Computed values

| Formula | System | Theory | Remark | Result |
|---|---|---|---|---|
| Mo_Ga-doped α-Ga₂O₃ (R-3c) at 6.25% Ga-site occupancy (2.6×10^21 cm^-3) | periodic charge-neutral doping, pristine r2SCAN lattice constants, SOC not included | TASK on r2SCAN geometries | not checked against measurements; one dopant per cell can't show mixed charge states | host-band free-carrier count per dopant 0.00 |
| Fd-3m Si_(1−x)Pb_x with x = 0.781% (3.9×10²⁰ substitutional Pb atoms per cm³) | periodic charge-neutral doping, pristine r2SCAN lattice constants, SOC not included | TASK on r2SCAN geometries | not checked against measurements | host-band free-carrier count per dopant 0.00 |
| anatase TiO2 (I41/amd) with Ge on 6.25% of the Ti sites (1.8×10²¹ cm⁻³) | periodic array of neutral dopants, at the undoped r2SCAN lattice, no spin-orbit coupling | HSE06 on r2SCAN geometries | not checked against measurements | host-band free-carrier count per dopant 0.00; calculated undoped host band gap 3.605 eV; calculated minimum filled-to-empty band gap E_gap of the doped material across the Brillouin-zone sampling points 3.630 eV |
| F-43m AlAs containing 6.8×10²⁰ cm⁻³ of O_As defects (3.12% of As sites) | neutral dopants in a periodic supercell, lattice constants fixed at the undoped r2SCAN values, 3m site symmetry, without SOC | TASK on r2SCAN geometries | not checked against measurements; one dopant per cell can't show mixed charge states | host-band free-carrier count per dopant 0.00 |
| Si3Ge (P-4m2) with N on 0.521% of the Si sites (1.9×10²⁰ cm⁻³) | ordered alloy, periodic array of neutral dopants, site beside 4 Si, at the undoped r2SCAN lattice, site symmetry m, no spin-orbit coupling | LAK on r2SCAN geometries | not checked against measurements; one dopant per cell can't show mixed charge states | host-band free-carrier count per dopant 0.00 |
| 2H-MoTe2 (P63/mmc) with F on 1% of the Te sites (2.6×10²⁰ cm⁻³) | bulk layered crystal, periodic array of neutral dopants, at the undoped r2SCAN+rVV10 lattice, site symmetry m, no spin-orbit coupling | LAK on r2SCAN+rVV10 geometries | not checked against measurements; another form is close in energy, and other methods may prefer it; one dopant per cell can't show mixed charge states | host-band free-carrier count per dopant 0.00 |
| InAs (F-43m) with F on 3.12% of the As sites (5.6×10²⁰ cm⁻³) | periodic array of neutral dopants, at the undoped r2SCAN+rVV10 lattice, site symmetry mm2, no spin-orbit coupling | DFT-r2SCAN | not checked against measurements; one dopant per cell can't show mixed charge states | host-band free-carrier count per dopant 0.00 |
| hexagonal SiC (4H, P6₃mc) with 1.3×10²¹ Mg atoms/cm³ occupying 2.78% of the Si positions | neutral dopant in a periodic supercell, quasi-cubic site with 4 C neighbors, undoped r2SCAN lattice parameters, 3m site symmetry, without SOC | HSE06 on r2SCAN geometries | not checked against measurements; another form is close in energy, and other methods may prefer it; one dopant per cell can't show mixed charge states | host-band free-carrier count per dopant 0.00 |